When a neutral Te vacancy in Sc2SbTe [R3m] (28-atom cell, from the pure elements) is calculated with SevenNet-0 (machine-learned potential), the formation energy is 3.43 eV. When Pd2Cu2Ag3 intermetallic [Cm] is calculated with PET-OMat-S (machine-learned potential), the shear modulus (Hill average) is 33.34 GPa, the Young's modulus (Hill average) is 91.62 GPa, the highest zone-centre vibration of the computed cell is 186.0 cm⁻¹, the energy of mixing from Pd2Ag5 and Pd2Cu5 in the C2/m structure is 54.57 meV/atom, the Poisson's ratio (Hill average) is 0.374 and the longitudinal speed of sound in a polycrystal is 4.021 km/s. When the (11-20) facet of La2NiCuO6 (lanthanum nickel copper oxide) [R-3] (thickness t = 10.9 Å) is calculated with PBEsol, the surface energy is 1.10 J/m². When a Cd_Nb center in fergusonite yttrium niobate (1-in-4 replacement) is calculated with BLYP, the net spin moment of the cell is 2.999 μB and the largest spin moment on one atom is 0.412 μB. When the (100) facet of SrCaZnAs2 (strontium calcium zinc arsenide) [Cmc21] (thickness t = 8.5 Å) is calculated with HSE06, the calculated smallest direct gap is 1.113 eV. We ran PBEsol on a neutral Sb-on-Ta antisite in Ti2TaSb [P42/mmc] (32-atom cell, from the pure elements) and found that its formation energy is 0.20 eV. We ran vdW-DF2 on a Cl_Se center (site 2 of 3) in V2Sn2S5Se3 [Pm] (1-in-6 replacement) and found that its net spin moment of the cell is 4.396 μB and its largest spin moment on one atom is 1.329 μB. When the (010) facet of TlCuTiTe3 (thallium copper titanium telluride) [P21/m] (thickness t = 7.8 Å) is calculated with PET-OMat-S (machine-learned potential), the surface energy is 0.25 J/m². When a Cd_Sb center in Hf4AlC2Sb [P-6m2] (1-in-4 replacement) is calculated with SOGGA, the density of states within about 0.4 eV of the Fermi level is 0.322 states/eV per atom. We ran HSE06 on a La_Sc center in Sc4TiN4 (scandium titanium nitride) [I4/m] (1-in-16 replacement) and found that its density of states within about 0.4 eV of the Fermi level is 0.342 states/eV per atom. When a Sb_Ir^{0} center in LaIrSbO [P4/nmm] (relative to the pure elements, supercell of 32 atoms) is calculated with HSE06 (remark: doubtful: it includes the strain energy of another functional's geometry), the formation energy is 2.28 eV. When NbCo2Ni [R-3m] is calculated with r²SCAN, the density of states within about 0.4 eV of the Fermi level is 0.531 states/eV per atom, the spin polarisation near the Fermi level is -38.65 % and the largest spin moment on one atom is 0.729 μB. We ran PET-OMAD-S (machine-learned potential) on a Cu_Au center (11-fold site) in Au2Zn3Sn2 intermetallic [P63/mmc] (1-in-12 replacement) and found that its substitution energy is 0.36 eV. When Zr4Ag4Si3Ge5 [I4mm] is calculated with SOGGA, the calculated band gap is 0.00 eV. When CuAu3Ag2Zn8 intermetallic [Pm] is calculated with PET-OMat-S (machine-learned potential), the elastic Debye temperature is 185.7 K. We ran mBEEF on Ca3Mg2In3 [Immm] and found that its density of states within about 0.2 eV of the Fermi level is 0.407 states/eV per atom.